DFT results

| compound | case | method | remark | result |
|---|---|---|---|---|
| NH2/NH-terminated β-Si3N4(0001) (6.0 NH2 nm⁻², 6.0 NH nm⁻²) | reaction N-BCl2* + NH3 → N-BCl(NH2)* + HCl (co-reactant's ligand exchange; following N-H* + BCl3 → N-BCl2* + HCl; the grafted B is bonded to one NH of the surface), 1.50 nm² cell | ωB97M-V//r²SCAN+rVV10 | r2SCAN+rVV10 missed its lab check on barriers | activation energy (largest minimum-to-saddle rise) 0.43 eV; E_rev‡, largest minimum-to-saddle rise 0.69 eV |
| amorphous SiO2 (OH/Si = 1/6, modeled as Si36O75H6) | reaction Si-O + HBr → Si-Br + H-O of one molecule with one Si-O bond, at one 1.61 Å bond picked as typical, with the attacked Si bonded to 4 O, and the leaving O to 2 Si at an angle of 170° to the bond | PBE0-D3(BJ) on r²SCAN+rVV10 geometries | the same calculation in r2SCAN+rVV10 missed its lab check on reaction energies; the glass is a bond-switching model; the attacked bond doesn't fully break | ΔrE relative to the infinitely separated molecule and glass, negative if exoergic 1.27 eV |